Computed values

optPBE-vdW predicts that ordered IrIn₀.₅Ga₀.₅ (space group P4/mmm) has a formation energy from the elements of -0.20 eV atom⁻¹.